Calculated properties

Calculations on a Zn atom (neighbours O at 1.97, 1.98, 1.98 and 2.01 Å; nearest metal Zn at 2.90 Å; 3.42 Å from the defect) at interstitial H (charge +1; as a hydroxyl; nearest metals Zn at 2.3 Å, In at 2.5 Å, In at 2.6 Å, In at 2.8 Å and In at 2.9 Å) in amorphous ternary oxide containing indium and zinc in a mole ratio of 1 to 2 with r2SCAN (remark: such values missed their lab check; a learned potential made the glass) yield a nuclear quadrupole coupling constant C_Q of ⁶⁷Zn of 8.5 MHz and a ηQ of 0.69.